With r²SCAN, we obtain for orthorhombic Au6AgCu5 in Immm, No. 71 a colour CIELAB (L*) of 83, a colour CIELAB (a*) of 2, a colour CIELAB (b*) of 13 and a colour CIELAB (C*) of 13.

Calculations on monoclinic Nb5C2 in C2/c, No. 15 with r²SCAN yield a colour CIELAB (L*) of 78, a colour CIELAB (a*) of 0.00, a colour CIELAB (b*) of 2 and a colour CIELAB (C*) of 2.

Calculations on tetragonal GaIr2BaB in I4mm, No. 107 with r²SCAN yield a colour CIELAB (L*) of 69, a colour CIELAB (a*) of 3, a colour CIELAB (b*) of 2 and a colour CIELAB (C*) of 3.

Calculations on MgAg2Ga in Fm-3m with r²SCAN yield a colour CIELAB (L*) of 82, a colour CIELAB (a*) of -2, a colour CIELAB (b*) of -4 and a colour CIELAB (C*) of 5.

Calculations on hexagonal CoTi3Hf3As2 in P-62m, No. 189 with r²SCAN yield a colour CIELAB (L*) of 75, a colour CIELAB (a*) of 5, a colour CIELAB (b*) of 4 and a colour CIELAB (C*) of 7.

Calculations on CoRh4Zn2Ge in P4/mmm with r²SCAN yield a colour CIELAB (L*) of 79, a colour CIELAB (a*) of 1, a colour CIELAB (b*) of 1 and a colour CIELAB (C*) of 2.

With r²SCAN, we obtain for monoclinic Au2PdLiO4 in C2/m, No. 12 a colour CIELAB (L*) of 65, a colour CIELAB (a*) of -5, a colour CIELAB (b*) of 1 and a colour CIELAB (C*) of 6.

With r²SCAN, we obtain for cubic PdNi3O in Pm-3m, No. 221 a colour CIELAB (L*) of 77, a colour CIELAB (a*) of 3, a colour CIELAB (b*) of -1 and a colour CIELAB (C*) of 3.

Calculations on orthorhombic Ru2Nb3Ta3 in Immm, No. 71 with r²SCAN yield a colour CIELAB (L*) of 80, a colour CIELAB (a*) of 1, a colour CIELAB (b*) of 2 and a colour CIELAB (C*) of 2.

Calculations on tetragonal MgScY2O in P4/mmm, No. 123 with r²SCAN yield a colour CIELAB (L*) of 78, a colour CIELAB (a*) of -3, a colour CIELAB (b*) of 3 and a colour CIELAB (C*) of 4.

With r²SCAN, we obtain for TbNi2Ge2 in I4/mmm a colour CIELAB (L*) of 68, a colour CIELAB (a*) of 0.00, a colour CIELAB (b*) of -2 and a colour CIELAB (C*) of 2.

With r²SCAN, we obtain for rhombohedral Al2ZnMgSc4 in R-3m, No. 166 a colour CIELAB (L*) of 80, a colour CIELAB (a*) of 0.00, a colour CIELAB (b*) of 2 and a colour CIELAB (C*) of 2.